Simulation summary

We ran vdW-DF2 on a sheet of RuS (P4/nmm) (4 layers) and found that its work function is 5.07 eV. When Zr substituting for Nb in a sheet of NbSn3S8 (1 in 4) is calculated with rev-vdW-DF2, the work function is 6.08 eV. When the (10-10) surface of Sc2RuAl3 (P63/mmc) (13.7 Å film) is calculated with HSE06 hybrid DFT, the work function is 3.51 eV. When La<sub>2</sub>AlSi (010) (Pmc2<sub>1</sub>) (18.2 Å thick film) is calculated with rev-vdW-DF2, the work function is 3.52 eV.